DFT results

Calculations on Y₄GaSn₃ intermetallic (#25) with r²SCAN yield a resistivity times mean free path along worst axis of 60.8 ×10⁻¹⁶ Ω m².
With r²SCAN, we obtain for Y₃AuIn₂ intermetallic (#123) a resistivity times mean free path along worst axis of 20.3 ×10⁻¹⁶ Ω m².
Calculations on the hafnium palladium germanide Hf₂PdGe₂ (#12) with r²SCAN yield a resistivity times mean free path along worst axis of 28.2 ×10⁻¹⁶ Ω m².
Calculations on the sodium silver chloride NaAg₃Cl₆ (#65) with r2SCAN+rVV10 yield a resistivity times mean free path along worst axis of 129 ×10⁻¹⁶ Ω m².
With r²SCAN, we obtain for TiPt₄Zn₂Ga intermetallic (#123) a resistivity times mean free path along worst axis of 194 ×10⁻¹⁶ Ω m².
With r²SCAN, we obtain for La₂Rh₃In₅ intermetallic (#36) a resistivity times mean free path along worst axis of 62.7 ×10⁻¹⁶ Ω m².
With r2SCAN+U, we obtain for the chromium oxide Cr₄O₇ (#2) a resistivity times mean free path along worst axis of 132 ×10⁻¹⁶ Ω m² and a spin polarisation of current of 100 %.
With r²SCAN, we obtain for Mg2Ni4Ga3 (Cmce) a resistivity times mean free path along worst axis of 16.9 ×10⁻¹⁶ Ω m².
With r²SCAN, we obtain for Zr₂Ir₃Pt₃ intermetallic (#47) a resistivity times mean free path along worst axis of 15.0 ×10⁻¹⁶ Ω m².
Calculations on Co₄NiIr₃ intermetallic (#12) with r²SCAN yield a resistivity times mean free path along worst axis of 10.6 ×10⁻¹⁶ Ω m² and a spin polarisation of current of 27 %.
With r²SCAN, we obtain for the lanthanum scandium ruthenium germanide LaScRuGe₂ (#119) a resistivity times mean free path along worst axis of 26.8 ×10⁻¹⁶ Ω m².
With r²SCAN, we obtain for Mg₂Ag₃Au₂ intermetallic (#12) a resistivity times mean free path along worst axis of 12.9 ×10⁻¹⁶ Ω m².
With r²SCAN, we obtain for Nb₃Fe₈Pt intermetallic (#156) a resistivity times mean free path along worst axis of 20.3 ×10⁻¹⁶ Ω m² and a spin polarisation of current of 1 %.
With r2SCAN+rVV10, we obtain for SrBi₂Cu₂O₄Te₂ (#139) a resistivity times mean free path along worst axis of 177 ×10⁻¹⁶ Ω m².
With r²SCAN, we obtain for Pd6Au2Sb (C2/m) a resistivity times mean free path along worst axis of 16.8 ×10⁻¹⁶ Ω m².
With r²SCAN, we obtain for ScMn₂Co₉ intermetallic (#166) a resistivity times mean free path along worst axis of 14.0 ×10⁻¹⁶ Ω m² and a spin polarisation of current of 62 %.
With r²SCAN, we obtain for Sc₄MgHf₂ intermetallic (#166) a resistivity times mean free path along worst axis of 479 ×10⁻¹⁶ Ω m².
Calculations on the manganese titanium sulfide MnTi₄S₈ (#164) with r2SCAN+rVV10 yield a resistivity times mean free path along worst axis of 533 ×10⁻¹⁶ Ω m² and a spin polarisation of current of -70 %.
Calculations on Sc6NbAl3 (P21/m) with r²SCAN yield a resistivity times mean free path along worst axis of 47.5 ×10⁻¹⁶ Ω m² and a spin polarisation of current of 6 %.
Calculations on Mg₇Zn₂ intermetallic (#164) with r²SCAN yield a resistivity times mean free path along worst axis of 11.6 ×10⁻¹⁶ Ω m².
With r²SCAN, we obtain for Rh₂GaAl intermetallic (#123) a resistivity times mean free path along worst axis of 18.4 ×10⁻¹⁶ Ω m².
With r²SCAN, we obtain for the lanthanum rhodium indium germanide La₂Rh₄InGe₃ (#115) a resistivity times mean free path along worst axis of 30.8 ×10⁻¹⁶ Ω m².
With r2SCAN+rVV10, we obtain for the potassium niobium phosphide K₆NbP₄ (#186) a resistivity times mean free path along worst axis of 189 ×10⁻¹⁶ Ω m² and a spin polarisation of current of -100 %.
Calculations on the lithium bismuth tin selenide LiBiSn₂Se₄ (#10) with r2SCAN+rVV10 yield a resistivity times mean free path along worst axis of 706 ×10⁻¹⁶ Ω m².
Calculations on Nb₂GeC MAX phase (#194) with r²SCAN yield a resistivity times mean free path along worst axis of 16.7 ×10⁻¹⁶ Ω m².
With r²SCAN, we obtain for Pt₉Si₂Sb (#123) a resistivity times mean free path along worst axis of 33.6 ×10⁻¹⁶ Ω m².
Calculations on the tantalum niobium indium carbide TaNbInC (#187) with r²SCAN yield a resistivity times mean free path along worst axis of 25.7 ×10⁻¹⁶ Ω m².
With r²SCAN, we obtain for MoNi₅Cu₂ intermetallic (#139) a resistivity times mean free path along worst axis of 11.6 ×10⁻¹⁶ Ω m².
With r²SCAN, we obtain for La5Cu4AuAl15 (I4mm) a resistivity times mean free path along worst axis of 30.4 ×10⁻¹⁶ Ω m².
Calculations on the barium platinum tin silicide BaPtSnSi₂ (#107) with r²SCAN yield a resistivity times mean free path along worst axis of 25.7 ×10⁻¹⁶ Ω m².
Calculations on La3Mo2N6 (I4/mmm) with r²SCAN yield a resistivity times mean free path along worst axis of 128 ×10⁻¹⁶ Ω m².
With r²SCAN, we obtain for Sc₄CuZnAl₂ intermetallic (#166) a resistivity times mean free path along worst axis of 17.5 ×10⁻¹⁶ Ω m².